Calculated properties

formula	symmetry	case	functional	average volume per atom [Å³ per atom]
Pb<sub>3</sub>ZnSe<sub>4</sub>	Amm2	-	GGA-PBEsol	26.9
Ag<sub>5</sub>Mg	R32	-	LDA	16.2
BaSrAu4Ag2Zn4	C2/m	at 6 GPa	HSE	20.1
Ag<sub>2</sub>SnSTe<sub>2</sub>	P3m1	-	LDA	22.5
BiSeBr	P6<sub>3</sub>mc	-	vdW-DF3-opt1	30.9
RbGaPH	P3m1	-	MS2	21.7
Ba3CuAg2O6	C2/m	-	MACE-MPA-0 (machine-learned potential)	17.0
Li<sub>3</sub>ClI<sub>2</sub>	Imm2	-	r²SCAN	28.3